DFT results

We ran r2SCAN on a Mn_Fe center in rhombohedral Fe3Te8 (R-3) (1/9 substitution) and found that its ΔE_sub is -0.94 eV.
We ran optB88-vdW on a (110)-oriented surface of orthorhombic Pt2YCa (Amm2) (10.0 Å slab) and found that its workfunction is 3.04 eV.
We ran r2SCAN on a (11-20)-oriented film of AlSrSiH (thickness ≈ 8 Å) and found that its VBM depth below vacuum is 4.14 eV.
When a Va_Zn (q = 0) center (5-fold site) in tetragonal Al4Zn3MgBa2 (P-4m2) (30-atom supercell) is calculated with PBEsol, the near-Fermi-level density of states (DOS, window half-width ≈ 0.4 eV) is 0.543 states/eV per atom.
We ran PBEsol on a Va_Si (q = 0) center in orthorhombic Ti2SiGe3 (C222) (36-atom supercell) and found that its near-Fermi-level density of states (DOS, window half-width ≈ 0.4 eV) is 0.481 states/eV per atom.
When orthorhombic AlCs2H3F2 (Amm2) is calculated with LDA, the V/N is 18.2 Å³/atom.
When a (11-20)-oriented surface of rhombohedral AlZnPS (R3m) (17.2 Å slab) is calculated with HSE06, the mean nearest-neighbor separation is 2.312 angstrom, the separation of the film's two opposite outermost atomic planes is 15.87 angstrom and the minimum interatomic distance is 2.227 angstrom.
We ran HSE06 on a (110)-oriented surface of orthorhombic Ag3TeSe4 (Pmn21) (11.0 Å slab) and found that its theoretical direct band gap is 0.736 eV.